First-principles data

LaIrP (P2₁3, cubic) / r2SCAN / unscreened free-electron (Drude) plasma energy: 1.59 eV / lowest plasmon energy: 15.12 eV / opaque-surface solar absorptance α_sol: 50 % / visible light transmission (VLT) through a 10 nm film: 20 % / average imaginary part of the interband relative permittivity (800–2500 nm): 22
Y3Pt2AgIn3 (P-62m) / r2SCAN / real relative permittivity (n² − k²) at 633 nm: 1.0 / dielectric loss factor ε″ at 633 nm wavelength: 22
Y₂PdSn (P2₁/m, monoclinic), 119Sn Mössbauer parameters / r2SCAN / Sn isomer shift δ (vs. CaSnO₃ or SnO₂): 1.80 mm/s / Sn Mössbauer ΔE_Q: 0.33 mm/s / principal EFG component V_zz at the Sn site: -4.02 ×10²¹ V/m² / EFG asymmetry parameter η at the Sn site: 0.16
ZnNi3B4O10 (P1) / r2SCAN+U / V/N: 9.4 Å³ per atom
BaPt₂Bi₂ (I4/mmm, tetragonal) / r2SCAN+rVV10 / interband ε_2 at 3 eV: 8.0 / interband ε_2 at 5 eV: 9.1
La₂ScP₃ (P3̄m1, trigonal) / r2SCAN / Sc–P nearest-neighbor distance: 2.78 Å / La–P nearest-neighbor distance: 2.98 Å
AgCuSn₂Se₄ (Fmm2, orthorhombic) / r2SCAN+rVV10 / perceptual lightness L*: 65 / CIELAB a*: 0.00 / CIELAB b* (+ yellow, − blue): 7 / C*_ab: 7
Sc6IrSn2 (P-62m) / r2SCAN / magnetic moment at the Ir site: 0.05 μB / magnetic moment at the Sn site: -0.05 μB
CsSnBO₃ (P2₁3, cubic) / r2SCAN / principal EFG component V_zz at the Cs site: 6.72 ×10²¹ V/m² / EFG asymmetry parameter η at the Cs site: 0.00 / abs(C_Q) for Cs: 0.557 MHz / highest Cs NQR frequency: 0.119 MHz / principal EFG component V_zz at the Sn site: -26.2 ×10²¹ V/m² / EFG asymmetry parameter η at the Sn site: 0.00
MgZn₄Ga₅ (C2/m, monoclinic) / r2SCAN / Zn–Ga nearest-neighbor distance: 2.47 Å / Mg–Zn nearest-neighbor distance: 3.01 Å
C8N4S3 (P21/c) / r2SCAN+rVV10 / E_hull: 485 meV per atom / atomisation energy per atom: 5.53 eV per atom / D_calc: 1.79 g/cm3
Cs₅OBrCl₂ (Immm, orthorhombic) / r2SCAN+rVV10 / principal EFG component V_zz at the O site: -2.75 ×10²¹ V/m² / EFG asymmetry parameter η at the O site: 0.01 / abs(C_Q) for O: 1.70 MHz / highest O NQR frequency: 0.510 MHz / principal EFG component V_zz at the Br site: 2.43 ×10²¹ V/m² / EFG asymmetry parameter η at the Br site: 0.21
CH₃CeO₇S (P4₃, tetragonal) / r2SCAN+U / electron effective mass for density of states calculations: 45 mₑ / effective conduction band density of states (300 K): 7.5e+21 per cm³ / separation between the lowest conduction band and the next one of the same spin: 0.00 eV / separation between E_c↑ and E_c↓: 0.74 eV / m*_DOS,h: 25 mₑ / effective DOS N_v (T = 300 K): 3.1e+21 per cm³
Ba₃V₂O₃S₄ (P6₃, hexagonal) / r2SCAN / effective DOS N_v (T = 300 K): 4.3e+20 per cm³ / energy offset ΔE to the next same-spin valence band: 0.00 eV / ΔE to VB top of opposite spin: 0.78 eV
PdCu2Au2Zn2 (C2/m) / r2SCAN / V/N: 14.4 Å³ per atom
Np₂Ni₂In (P4/mbm, tetragonal) / r2SCAN / Np spin moment magnitude (with SOC): 3.27 μB